compound	case	theory	remark	¹⁷⁷Hf Fermi contact hyperfine interaction [MHz]	axial part (A∥ − A_iso)/2 of the ¹⁷⁷Hf hyperfine tensor [MHz]
baddeleyite-type HfO2	mercury substitutional on hafnium, charge -1, spin 1/2, about C1 symmetry, nucleus: Hf with 7 O at 2.01 to 2.32 Å, 4.65 Å from the atom with the most spin	DD-PBE0 on HSE06 geometries	the isotropic part lacks core polarization	13.5	2.52